Simulation summary

Calculations on the intermediate in the aqueous oxidation of the Si-Si bond of Si(OH)3-Si(SiH3)(GeH3)2 (a cluster model of SiGe) by HO2⁻ (3 further explicit waters, etchant at 1 mol/L, multistep oxidation; at this point: adduct) with B3LYP-D4/C-PCM yield a Si(central)–Si(leaving) bond length of 2.382 Å.

Calculations on the exit-channel complex of the protolysis HfH2I2(g) + H2(g) → HfH3I(g) + HI(g) (singlet spin state) with ωB97X-D3(BJ) yield a hafnium–iodine distance for the bond that the reaction cleaves of 2.95 Å, a MBO(Hf–I) for the bond broken during the reaction of 0.42, an internuclear distance R(H-H) of the bond that undergoes scission of 3.53 Å, a Mayer bond order of the H-H bond cleaved in the reaction of 0.00, a hafnium–hydrogen distance for the bond that the reaction forms of 1.85 Å and a MBO(Hf–H) for the bond formed during the reaction of 0.97.

With BEEF-vdW on rev-vdW-DF2 geometries, we obtain for an ordered monolayer of the amine C10H6F17N (R-NH2 → RNH2*, R = 1H,1H,2H,2H-perfluorodecyl) on bare La2O3(0001) in its hexagonal polymorph (Γ = 2.49 molecules nm⁻², 1/cell) (remark: this kind of calculation missed its lab check; such changes were mostly too negative) a work function change upon coating (vacuum level shift, no band bending) of -0.58 eV.

Calculations on a free-standing (001) slab of polar orthorhombic (Pca21) ZrO2 with 6 cation layers (polarization along the c axis, 1×2 cell, 2 added OH⁻ ions on the positive face and 2 added H⁺ ions on the negative face, 1 Al_Zr with 1 F_O in the 53 Å² cell, dopants in the outer cation layer of the positive polar surface) with PBEsol on r2SCAN+rVV10 geometries (remark: not checked against measurements) yield a doping energy per Al atom with corundum Al2O3 and HF as reservoirs, forming monoclinic ZrO2 and H2O of -1.047 eV per Al.

With HSE06 on r2SCAN+rVV10 geometries, we obtain for antipolar orthorhombic (Pbca) Hf0.5Zr0.5O2 doped with 3.12 cat.% Ba, charge-compensated by oxygen vacancies on 1.56% of the O sites (epitaxial constraint: polar phase (001), biaxial strain 0%, orientation of lowest energy for this phase, 1 SQS, Zr16Hf15BaO63) (remark: not checked against measurements) a total energy difference with respect to the Pca2_1 ferroelectric film of -12.3 meV per formula unit.

With rev-vdW-DF2, we obtain for a single N adatom on uncoated NiAl(110) (remark: the same calculation in r2SCAN+rVV10 missed its lab check on barriers) a ΔE_hop, easy direction of 1.354 eV.

With r2SCAN on HSE06 geometries, we obtain for a rhodium interstitial (Rh_i) in β-Si3N4 in P6_3/m (charge +2, spin 1/2, about Ci symmetry, nucleus: N with 3 Si at 1.78 to 1.80 Å and 1 Rh at 2.29 Å, 2.29 Å from the atom with the most spin, mean of 2 alike, the higher in isotropic coupling's size of 2 such) an e²Qq/h (¹⁴N) of 0.68 MHz and a spin density integrated over the atom's Voronoi cell of 0.001 electrons.

With r2SCAN meta-GGA, we obtain for near-interfacial O_i defect in an a-HfO2/a-SiO2 stack (depth 1.3 Å in amorphous HfO2 measured from interface 1, bonds to 3 Hf in the +1 charge state and to 1 Hf and 1 Si in the -2 state) (remark: one site in one model; the glass itself may hold the carrier; includes a wider rearrangement of the stack; the defect moves or rebonds away from this site; not converged with the cell's size; its depth differs with its charge; the same calculation in HSE06 missed its lab check) an ε(0/-2) − E_VBM, a-HfO2 of 0.77 eV.

Calculations on a gold interstitial (Au_i) in zinc-blende ZnS in F-43m with HSE06 hybrid DFT yield a minimum Au–S interatomic distance in charge state +1 of 2.27 Å, a minimum Au–S interatomic distance in charge state 0 of 2.26 Å and a minimum Au–S interatomic distance in charge state -1 of 2.27 Å.

With RPBE, we obtain for diffusion of the interstitial N along the Σ3 (111)[1-10] symmetric tilt grain boundary in CsCl-type IrAl (remark: not checked against measurements) a migration barrier in the easiest direction minus the bulk's, plus the segregation energy of -1.76 eV.

Calculations on single H atom adsorbed on Ru(0001) with 1.3 preadsorbed hexafluoroacetylacetonate ligands per nm² (1.59 nm² cell, hfac: hexafluoroacetylacetonate) with rev-vdW-DF2 (remark: this method missed its lab check on clean surfaces; the clean surface's cell may differ in width) yield a weakening of adsorption relative to the clean surface (positive if weaker) of 0.01 eV.

Calculations on the reaction AsH2C(CH3)3(g) + CH3* → AsHC(CH3)3* + CH4(g) (exchange with a surface group; the molecule's H atom bonds to the surface group's C atom, and the rest of the molecule stays on the surface) at a surface In atom at the trench's edge on otherwise clean InAs(001)-β2(2×4) surface (co-adsorbed H on an adjacent As, slab supercell with 2.96 nm² surface area per side) with RPBE//r2SCAN+rVV10 (remark: not checked against measurements) yield an activation energy from the adsorbed state of 1.22 eV, a saddle-point energy relative to the separated reactants of 1.23 eV and an energy barrier of the reverse surface reaction, from adsorbed products of 1.37 eV.

With ωB97X-D3(BJ), we obtain for the oxidative addition reaction RhCl3 + CH4 → RhH(CH3)Cl3 in the gas phase (remark: a ground state's spin is unsure) a ΔS‡(298 K, 1 bar) from separated reactants on the triplet surface of -123.2 J/(mol K) and a zero-point correction to the triplet barrier height measured from the separated reactants of -2.0 kJ mol⁻¹.

With r2SCAN meta-GGA, we obtain for P on Ge's site in alpha-quartz GeO2 in P3121 (charge +1, C2 symmetry, local vibrational mode: the 7th highest of 9, mostly of atoms other than the defect's P, in a phonon gap) a fraction of the mode's kinetic energy on an O atom 1.54 Å from the defect's P (largest fraction among 4 such atoms) of 0.22, a fraction of the mode's kinetic energy on an O atom 1.54 Å from the defect's P (2nd largest fraction among 4 such atoms) of 0.21, a KE(O)/KE(mode) for O at 1.54 Å from defect P (3rd highest ratio of 4 such atoms) of 0.21, a 4th largest fractional contribution to the kinetic energy of the mode among the 4 oxygen atoms 1.54 Å from the defect's phosphorus atom of 0.17 and a fractional contribution of the defect's phosphorus atom to the kinetic energy of the mode of 0.07.

With RPBE//r2SCAN+rVV10, we obtain for the reaction O-Mn(iPr-amd)* + H2O → O-Mn(OH)* + HiPr-amd (co-reactant's ligand exchange; following O-H* + Mn(iPr-amd)2 → O-Mn(iPr-amd)* + HiPr-amd; the grafted Mn is bonded to one O and one OH of the surface; iPr-amd = N,N'-diisopropylacetamidinato) on α-cristobalite SiO2(101) with 4.9 single silanols per nm² (1.63 nm² cell) (remark: r2SCAN+rVV10 missed its lab check on barriers; a higher saddle may lie on the way; a lower path may exist; the saddle may be that of another motion) an activation energy from the adsorbed state of 0.33 eV, a saddle-point energy relative to the separated reactants of -0.01 eV, an energy barrier of the reverse surface reaction, from adsorbed products of 0.70 eV and a maximum uphill energy along the full pathway through desorption, from any state to any later one of 0.52 eV.

Calculations on (001)-oriented polar orthorhombic Hf0.5Zr0.5O2 (space group Pca2_1) between short-circuited (110)-oriented molybdenum electrodes (8 cation planes thick, ordered alloy, bcc Mo strained to fit the film, abrupt single-domain model, polarization counted from cubic fluorite, with Hf in place of all the outermost cations at its top interface, polarized away from the top interface) with r2SCAN+rVV10 (remark: not checked against measurements) yield a film-center-to-bulk ratio of out-of-plane polarization of 101 %.

Calculations on an In atom (bonded to 5 O and 1 H; to 5 O without the defect; 2.19 Å from the defect) at an O vacancy holding one H (charge -1; as H on metal; the missing O was bonded to 3 In and 1 Ga; nearest metals In at 2.2 Å, In at 2.6 Å, Ga at 2.7 Å, In at 2.8 Å and In at 3.3 Å) in In-Ga-Zn oxide (amorphous, 5:1:6 metal atomic ratio) with HSE06 on r2SCAN geometries (remark: such values missed their lab check, which had only other elements; a learned potential made the glass; it may ionize in a larger cell; metals trap two of the electrons, and in HSE06 such forms are almost never as stable as charge +1) yield a ¹¹⁵In NMR quadrupolar coupling parameter C_Q of 224 MHz.

Calculations on the decomposition of chemisorbed or physisorbed AlH2(CH3) to surface-bound AlH(CH3) and H on Al/Ru-terminated RuAl(110) with rev-vdW-DF2 yield an Al-H bond length in the transition state (breaking bond) of 2.44 Å, a modulus of the imaginary harmonic frequency of the transition structure on a rigid slab of 368 cm-1, a Bader charge on the adsorbate in the transition state (net) of 0.65 e and a zero-point energy contribution to the forward activation barrier of -0.04 eV.

With PBE0-D3(BJ)/SMD//B3LYP-D4, we obtain for the aqueous cleavage of the Si-H bond of Si(CH3)3-H (a cluster model of hydrogen-rich SiC or SiCO) by F⁻ (3 additional explicit H₂O, etchant at 1 mol L⁻¹, associative reaction path) (remark: this method missed its lab check; the change with temperature is unreliable) a log10 of the pseudo-first-order Eyring rate constant per bond in s⁻¹ at 80 °C and 1 mol/L etchant of -4.8.

Calculations on interstitial Pt in wurtzite GaN in P63mc (charge +1, spin 1/2, about C1 symmetry, nucleus: N with 3 Ga at 1.90 to 2.10 Å and 1 Pt at 1.95 Å, 1.95 Å from the atom with the most spin) with PBEsol on HSE06 geometries yield an a_iso(¹⁴N) of 8.54 MHz, a dipolar hyperfine coupling T of ¹⁴N (A∥ = A_iso + 2T) of 13.6 MHz, an e²Qq/h (¹⁴N) of -1.36 MHz and a spin density integrated over the atom's Voronoi cell of 0.279 electrons.

With ωB97M-V/SMD//B3LYP-D4, we obtain for the first transition state in the aqueous cleavage of the Si-O bond of SiF3-OSi(OH)3 (a cluster model of SiO2) by F⁻ (no further explicit waters, etchant at 1 mol/L, associative path; at this point: Si-F forms) a Si–O(leaving group) Wiberg bond index of 0.81, a central Si atomic charge (IAO) of 2.13 e, a leaving-oxygen IAO charge of -1.03 e and a WBI of the forming Si–F bond of 0.06.

With a mean-field microkinetic model on optB88-vdW//rev-vdW-DF2 (worse than guessing on published processes), we obtain for thermal ALD of CuAl2 on Al/Cu-terminated θ-CuAl2(101) from Cu(hfac)2, then AlI3, then H2 (doses: 10 Pa for 2 s then 100 Pa for 10 s then 100 Pa for 10 s, with 5 s purges, hfac: hexafluoroacetylacetonate) (remark: this model missed its lab check; the precursor already loosens a ligand as it lands; the model has no sink for the precursor's carbon, so any that stays limits growth; saturation is unsure, as dense layers rebuild the surface; no growth of CuAl2, with solid C favoured; that may be false, as this functional puts deposition too far uphill; not yet steady) a net areal density of Al atoms added per cycle at 200 °C of -0.084 atoms/nm² and a net areal density of Cu atoms added per cycle at 200 °C of -0.012 atoms/nm².

Calculations on a chromium-on-aluminum substitution (CrAl) in AlN (charge +2, spin 1/2, about Cs symmetry, nucleus: Cr with 4 N at 1.79 to 1.81 Å, part of the defect and with the most spin) with HSE06 hybrid DFT (remark: transition-metal guests' couplings missed their lab check; the orbital term is left out, and may be large) yield a weakest principal component of the chromium-53 hyperfine interaction of -6.32 MHz, a ⁵³Cr principal hyperfine coupling constant (intermediate in magnitude) of -6.45 MHz, a largest-magnitude principal HFCC Aii(⁵³Cr) of 68.5 MHz and a core spin-polarisation contribution to the ⁵³Cr Fermi contact term of 59.5 MHz.

With r2SCAN meta-GGA, we obtain for a scandium–vacancy defect pair (ScMg–VMg) in MgO (minimum-energy configuration at every charge state) (remark: not checked against measurements) a ΔV_rel (q = -1, EF = EV) of 5.3 Å3, a relaxation volume for q = -1, EF at the CBM of -4.5 Å3, a min. slope of formation energy vs. (001) biaxial tensile strain across orientational variants of the defect, q = -1, EF = VBM of -82 meV/%, a max. slope of formation energy vs. (001) biaxial tensile strain across orientational variants of the defect, q = -1, EF = VBM of -65 meV/%, a minimum ∂E_form/∂ε over orientations, uniaxial tension along [110] with lateral relaxation, charge state -1, Fermi level at Ev of -39 meV/% and a max. dE_f/dε over orientations (uniaxial stress ∥ [110], tensile ε > 0, q = -1, EF = E_VBM) of -26 meV/%.

With r2SCAN meta-GGA, we obtain for an indium-on-silicon substitution (InSi) in RhSi in Pnma (chemical potentials bounded by the elemental phases or spontaneous vacancy formation, competing compounds not considered) (remark: not checked against measurements) a heat of solution of bulk indium at the Rh-rich limit of 0.17 eV and a heat of solution of bulk indium at the Si-rich limit of 1.86 eV.

Calculations on the gas-phase dissociative ionization e⁻ + LaCl3(PMe3) → LaCl2(PMe3) + Cl⁺ + 2 e⁻ with r2SCAN-D4//ωB97X-D3(BJ) (remark: not checked against measurements) yield a 0 K thermochemical limit for the reaction of 18.56 eV.

With HSE06 hybrid DFT, we obtain for Nb on Hf's site next to Si on Hf's site in monoclinic HfO2 in P21/c (net spin 1 μB at charge 0 and 2 μB at charge -1, in a metastable form at charge -1) (remark: the host also self-traps holes; such values missed their lab check) an emission bandwidth at 0 K for hole capture by a center of charge -1 of 0.54 eV.

With r2SCAN on HSE06 geometries, we obtain for Hf on Ga's site in zinc-blende GaAs in F-43m (charge 0, spin 1/2, about D2 symmetry, nucleus: Hf with 4 As at 2.58 to 2.59 Å, part of the defect and with the most spin) (remark: another electronic state than HSE06's) a spin density integrated over the atom's Voronoi cell of 0.603 electrons.

Calculations on an O atom (bonded to 2 Ga and 1 Zn; 3.45 Å from the defect) at interstitial H (charge -1; as a hydroxyl; nearest metals Zn at 2.4 Å, Zn at 2.5 Å, Ga at 2.6 Å, Ga at 2.7 Å and Zn at 2.7 Å) in a-GaZnO (Ga:Zn = 1:1) with r2SCAN meta-GGA (remark: such values missed their lab check; a learned potential made the glass; metals trap two of the electrons; includes a lasting rearrangement of the glass) yield an electric quadrupole coupling constant C_Q of the O-17 nucleus of 4.24 MHz and an electric-field-gradient (EFG) asymmetry η of 0.59.

With optB86b-vdW on r2SCAN geometries, we obtain for vacancy-mediated migration of magnesium in Mo2C in Pbcn (substituting for Mo, with an Mo vacancy partner, cell setting a < c < b) (remark: not checked against measurements; activation energies built on it missed their lab check) a barrier to migration parallel to the (010) plane of 2.83 eV, an upper limit on the migration energy for diffusion in all three dimensions of 2.84 eV and an E_saddle,max (solute hops) − E_min (solute–vacancy pair) of 1.05 eV.

Calculations on the reaction Si2H6* → SiH3SiH2* + H* on Si-terminated PtSi(011) (axes b < a < c) precovered with 4.4 PF3 per nm² (1.58 nm² cell) with rev-vdW-DF2 (remark: the layer has a lower arrangement that the search missed; the barrier may be too high, as the path starts above the reactants' lowest state; counts from the reactant's rearranged layer; the top may be too high, as its layer is in a higher form than the reactant's; the search may have missed a lower arrangement of the layer) yield a Si-H bond length in the transition state (breaking bond) of 1.75 Å, a modulus of the imaginary harmonic frequency of the transition structure on a rigid slab of 279 cm-1, a Bader charge on the adsorbate in the transition state (net) of -0.19 e and a zero-point energy contribution to the forward activation barrier of -0.06 eV.

With optB86b-vdW, we obtain for AbA AbA-stacked WSSe bilayer with the lower layer ordered Se-W-S and the upper layer S-W-Se, from the bottom (in-plane lattice strained -2% along both axes, site letters run upward, cations lowercase and anions uppercase) (remark: not checked against measurements; sensitive to the choice of valence shells) a total energy minus that of the AbA BcB stacking sequence of 67.13 meV per unit cell and a vertical separation between the closest atomic planes of neighboring layers of 3.634 Å.